Simulation summary

Al5BNP3As2 (Pm, monoclinic) by hybrid DFT (HSE06) → shortest N–neighbor distance in the first coordination shell 1.560 Å, longest N bond length in the first coordination shell 1.560 Å
Nb2VN3 (Cm, monoclinic) by DFT (r2SCAN) → shortest N–neighbor distance in the first coordination shell 2.087 Å, longest N bond length in the first coordination shell 2.222 Å
Ba4Zn2PNAs2 (Pm, monoclinic) by DFT (r2SCAN) → shortest N–neighbor distance in the first coordination shell 1.917 Å, longest N bond length in the first coordination shell 1.917 Å
ScBN2 (C2/m, monoclinic) by DFT (r2SCAN) → shortest N–neighbor distance in the first coordination shell 1.412 Å, longest N bond length in the first coordination shell 1.565 Å